Computed values

TiN(001)/a-Ta$_{2}$O$_{5}$/TiN(001) MIM structure with 5.2 added oxygen atoms per nm², Ta atom (bonded to 4 O at 1.85 to 2.01 Å and 1 N at 2.21 Å; 3.5 Å from the defect's centre; 3.5 Å into the amorphous Ta2O5 from the electrode's outer plane) at C on O's site (in the electrode's outer plane) in a stack
functional: DFT (r2SCAN)
remark: one small model of the interface; includes a wider rearrangement of the stack; atoms move off their sites
Bader charge of Ta (ground state): 2.97 e

uncovered (110) face of tantalum, surface Ta atom (bonded to H and 10 Ta, and to 2 C of the adsorbate; 0.1 Å above the adsorbate-free surface's top heavy atom; one of 2 alike) beside reacted GaEt3 (split into C2H5Ga (on Ta), C2H5 (on Ta), C2H4 (on Ta) and H (on Ta)), coverage 0.81 per nm²
functional: r2SCAN on r2SCAN+rVV10 geometries
remark: other products may be lower
Bader charge of Ta (ground state): 0.50 e
Bader charge of Ta (with the core hole, counting its charge): -0.22 e
range of the initial-state Ta 4f7/2 shifts over the like atoms (highest less lowest): 0.14 eV

bare θ-TaN(0001), ending in Ta, surface Ta atom (bonded to H and 3 N; level with the adsorbate-free surface's top heavy atom; one of 2 alike) beside reacted SiMe3(NMe2) (split into C4H12NSi (on Ta), CH2 (on Ta) and H (on Ta)), coverage 1.12 per nm²
functional: r2SCAN on r2SCAN+rVV10 geometries
remark: the surface is metastable, as it has a lower form; other products may be lower
Bader charge of Ta (ground state): 0.96 e
Bader charge of Ta (with the core hole, counting its charge): 0.29 e
range of the initial-state Ta 4f7/2 shifts over the like atoms (highest less lowest): 0.19 eV

Ta atom inserted into amorphous Ni$_{55}$W$_{45}$, relaxed from the largest voids, mean over sites
functional: DFT (r2SCAN)
remark: a learned potential made the glass
Bader charge of Ta (at rest): 1.10 e
Bader volume of Ta (at rest): 13.5 Å³
magnetic moment of Ta (at rest): 0 μB
distance from Ta to its nearest atom (at rest): 2.48 Å